Calculated properties

Crystal  Case  Method  Remark  Ground-state Bader charge of Pt [e]  Bader charge on core-ionised Pt, counting the hole's positive charge [e]
clean Pt(111) surface  surface Pt atom (bonded to 9 Pt, and to Cl of the adsorbate; level with the adsorbate-free surface's top heavy atom; one of 6 alike) beside the adsorbed product of the step MoO2Cl* → MoO2* + Cl* (earlier: MoO2Cl2 dissociates at its bond to Cl), surface coverage 0.94 nm⁻²  r2SCAN on r2SCAN+rVV10 geometries  the program warned about the relaxation's electronic state; the product may have lower forms  0.06  0.10